formula, symmetry, case, theory, remark, result
grain boundary diffusion of Ti along the Σ5 (310)[001] symmetric tilt grain boundary in fcc Rh, -, -, PBEsol, the same calculation in r2SCAN missed its lab check, energy of the substitutional Ti above the most stable state of Ti there 0.00 eV; energy of the Ti interstitial or interstitialcy above the most stable state of Ti there 1.10 eV
reaction TiCpCl3(g) + 7/2 SiHCl3(g) + 6 H2(g) → TiSi2(s) + 3/2 SiCl2(g) + 5/2 C2H4(g) + 21/2 HCl(g), -, -, optB88-vdW//rev-vdW-DF2, "this method missed its lab check, putting depositions too far uphill", electronic reaction energy 11.56 eV; reaction free energy with each gas at 1 bar (200 °C) 8.55 eV; reaction free energy with each gas at 1 bar (300 °C) 7.88 eV; reaction free energy with each gas at 1 bar (400 °C) 7.23 eV
AlN(0001) with 3/4 ML of F (1 ML = one per top-layer Al atom), -, "Br atom (bonded to H, and to Al of the surface; donating an H bond to F) of intact adsorbed HBr, 1.00 nm⁻² coverage", r2SCAN+rVV10, "the slab has an unscreened polarization field; at best metastable, as a reacted form is lower; a bond of the surface opens", bond length Br-H 1.50 Å; bond length Br-Al (to the surface) 2.46 Å; hydrogen-bond length from H to its acceptor (donated to F) 1.54 Å; height above the adsorbate-free surface's top heavy atom 0.7 Å
a-In-Ga-O (cation ratio In:Ga = 1:2), -, "O atom (bonded to 2 In and 1 Ga at 1.86 to 2.12 Å), melt-quench model no. 6, without defects", LAK on r2SCAN geometries, such values missed their lab check; a learned potential made the glass, quadrupole coupling C_Q of ¹⁷O 5.03 MHz
neutral complex [Hf(C5H7NO4)(OH)2(H2O)2] in water, -, "distorted pentagonal bipyramidal, singlet, ligand bound by 1 amine N and 2 carboxyl O; ligand, in any protonation state: L-glutamate", ωB97M-V/SMD//B3LYP-D4 with no outer waters, -, HOMO energy -10.196 eV; LUMO energy (may be a diffuse state) 0.674 eV; continuum solvation energy -200.6 kJ/mol; dipole moment 14.18 D
amorphous In-Ga-Zn oxide (In:Ga:Zn = 1:4:1), -, "O atom (bonded to 3 Ga; 2.99 Å from the defect) at an O vacancy holding one H (charge +1; as H on metal; the missing O was bonded to 1 In and 3 Ga; nearest metals Ga at 1.9 Å, Ga at 2.1 Å, Ga at 2.5 Å, In at 2.5 Å and Ga at 3.2 Å)", r2SCAN, "not checked against measurements; a learned potential made the glass; without the cell's charged background, about 0.2 eV higher per unit of positive charge; with the core hole its sign may differ", initial-state O 1s binding-energy shift (relative to its element's mean in the defect-free film) -0.15 eV; initial-state O 1s binding-energy shift (relative to the same atom without the defect) 0.22 eV
S-doped 2H-WSe2 (P63/mmc) with 1% of Se sites substituted (3.2×10²⁰ cm⁻³), -, "bulk layered compound, periodic impurities in the neutral charge state, lattice vectors from r2SCAN+rVV10 before doping, SOC off", LAK on r2SCAN+rVV10 geometries, not checked against measurements, shift of the valence band edge on doping (aligned at the host's cores) 0.004 eV; spectral weight kept by the valence band edge 100 %; share of the valence band edge on S 0.3 %; shift of the conduction band edge on doping (aligned at the host's cores) 0.004 eV; spectral weight kept by the conduction band edge 100 %; share of the conduction band edge on S 0.3 %
4H-silicon carbide, P63mc, "Al-C pair (Al(Si)–C(i)), 4H structure, charge state -1, at the silicon site coordinated by 4 C at 1.88 to 1.89 Å and the carbon site coordinated by 4 Si at 1.88 to 1.90 Å", r2SCAN, -, Bader charge of C (one atom 2.6 Å from the defect's centre) -2.75 e; Bader charge of C (one atom 2.9 Å from the defect's centre) -2.76 e; Bader charge of Si (one atom 2.9 Å from the defect's centre) 2.74 e; Bader charge of C (one atom 3.1 Å from the defect's centre) -2.74 e; Bader charge of Si (one atom 3.6 Å from the defect's centre) 2.71 e; Bader charge of C (one atom 3.6 Å from the defect's centre) -2.71 e